Simulation summary

r²SCAN gives a (110) slab of AuCuSi (space group F-43m) (film 4.0 angstroms in thickness) an E_surf of 0.92 J m-2. GGA-PBEsol gives a (110) slab of Zr2Pt2GaSb (space group I-42d) (film 6.6 angstroms in thickness) an E_surf of 1.87 J m-2. LDA predicts that the (010) surface of BaSn2Te3 (space group P-1) (20.9 Å film) (remark: doubtful: it includes the strain energy of another functional's geometry) has an E_surf of 0.39 J m-2. r²SCAN predicts that a (100) slab of Mg2ScZn (space group I4/mmm) (film 6.8 angstroms in thickness) has an E_surf of 1.15 J m-2. HSE gives a (10-10) slab of Sc3IrRh2Sn3 (space group P-62m) (film 6.4 angstroms in thickness) (remark: doubtful: it includes the strain energy of another functional's geometry) an E_surf of 1.53 J m-2. r²SCAN predicts that a (010) slab of AgCu5 (space group Amm2) (film 7.9 angstroms in thickness) has an E_surf of 1.49 J m-2. GGA-PBEsol gives the (100) surface of Cu2CdGeS4 (space group I-42m) (5.5 Å film) an E_surf of 0.80 J m-2. r²SCAN predicts that a (100) slab of Co2NiAg (space group I4/mmm) (film 7.1 angstroms in thickness) has an E_surf of 1.67 J m-2. PBEsol+D3(BJ) gives a (110) slab of Ga2PSb (space group I-42d) (film 12.3 angstroms in thickness) (remark: doubtful: it includes the strain energy of another functional's geometry) an E_surf of 0.99 J m-2. MS-PBEl gives a (100) slab of Rb2AgAuH6 (space group I4/mmm) (film 8.7 angstroms in thickness) (remark: doubtful: it includes the strain energy of another functional's geometry) an E_surf of 0.10 J m-2. GGA-PBEsol predicts that a (10-10) slab of PdZn5 (space group P-62m) (film 16.3 angstroms in thickness) has an E_surf of 1.06 J m-2. GGA-PBEsol gives the (001) surface of Ti2Ni3 (space group Cmcm) (6.4 Å film) an E_surf of 2.09 J m-2.